According to PBEsol, FeW3 (Fm-3m) has a density of states within about 0.4 eV of the Fermi level of 0.755 states/eV per atom, a spin polarisation near the Fermi level of 25.39 %, a shear modulus (Hill average) of 118.5 GPa, a Young's modulus (Hill average) of 312.6 GPa, a highest zone-centre vibration of the computed cell of 207.3 cm⁻¹ and a largest spin moment on one atom of 1.846 μB.
According to revPBE, C49-TiSi2(001) surface (thickness t = 5.3 Å) (remark: doubtful: it includes the strain energy of another functional's geometry) has a surface energy of 1.55 J/m2.
At the PBE level, the N_O defect (1-fold site) in tetragonal PbTiO3 (16.7% N doping, +0.5% biaxial strain in the (001) plane) (remark: doubtful: the moment doesn't fit the electron count, so bands are partly filled on this k-mesh) shows a calculated widest gap near the Fermi level of 1.102 eV and a calculated gap between filled and empty levels of 0.000 eV.
At the PBEsol level, YTiGe(100) surface (P4/nmm) (thickness t = 8.0 Å) shows a calculated band gap of 0.00 eV.
At the PET-MAD-S 1.6+D3(BJ) (machine-learned potential) level, a sheet of ScSb3Se2Te4 (Pm) (1 layer) shows a formation energy of -0.50 eV/atom.
At the PBE+D3(BJ) level, RuOCl2 (Immm) shows a mean Fermi velocity of 7.005 10⁵ m/s.
At the PBE level, LaLuO2Cl2 (Imma) shows a highest zone-centre vibration of the computed cell of 562.2 cm⁻¹.
According to SevenNet-0 (machine-learned potential), AgCu2Sn(100) surface (P21/m) (thickness t = 10.0 Å) has a surface energy of 0.62 J/m2.
At the PBE level, the Zn_Al defect in YInAlN3 (P3m1) (1 out of 9) (remark: doubtful) shows a net spin moment of the cell of 0.405 μB and a largest spin moment on one atom of 0.032 μB.
At the HSE06 level, Cd2AsCl(11-20) surface (P3m1) (thickness t = 8.9 Å) shows an electron affinity of 4.09 eV.
According to r2SCAN, the (11-20) surface of Pb4SnSe5 (R-3m) (6.6 Å film) has an electron affinity of 4.00 eV.
At the HSE03 level, antifluorite Na2S(111) surface (thickness t = 15.1 Å) shows an electron affinity of 1.42 eV.